First-principles data

- Y₂S₂Te in P3̄m1, #164: r2SCAN lowest optical phonon frequency at Γ (imaginary shown as negative) 84.81 cm⁻¹, isotropic average of the lattice thermal conductivity tensor at 300 K 3.002 W m-1 K-1, in-plane (⊥ c) lattice thermal conductivity at 300 K 2.881 W m-1 K-1, lattice thermal conductivity κL along c at 300 K 3.243 W m-1 K-1, average lattice thermal conductivity of the isotopically pure crystal at 300 K 3.032 W m-1 K-1